DFT results

When Co3 Ga1 Sc2 in P63/mmc, hexagonal is calculated with DFT (PBEsol) (remark: doubtful: it relaxed to a cell whose proportions differ from the given one's by over 8%), the B_0 is 151 GPa.
We ran HISS on Ta2Sn4Pt2PSe15 in Pm (middle pair) and found that its average DOS within approximately ±0.4 eV of the Fermi level is 0.191 states/eV per atom.
We ran DFT (PBEsol) on Gd2SCl4 in C2/c and found that its magnetization M is 2.0 Bohr magnetons per atom.
We ran r2SCAN meta-GGA on B2 Ta1 V1 in Pm, monoclinic and found that its calculated density is 10.32 g/cc, its average nearest-neighbour interatomic distance is 2.074 Å, its mean nearest-neighbour (NN) distance of tantalum for a coordination number of 7 is 2.366 Å and its mean nearest-neighbour (NN) distance of vanadium for a coordination number of 7 is 2.334 Å.
When a Cl_C center (6-fold site) in rhombohedral Al4C3 (1 in 21) is calculated with DFT (PBEsol), the energy of substitution is 2.8 eV.
When the (11-20) surface of AlB3N4 in R3m (5.4 Å film) is calculated with HSE12 (remark: doubtful: it includes the strain energy of another functional's geometry), the surface energy γ is 0.4 J m⁻².
We ran r2SCAN+D3(BJ)-ATM on the (100) surface of TiCu2 in Cmcm (3.9 Å film) and found that its surface energy γ is 2.3 J m⁻².
We ran MEAM (force field) on a (11-20) slab of Co1 Fe4 Mn2 in R3m, rhombohedral (3.6 Å film) and found that its surface energy γ is 2.1 J m⁻².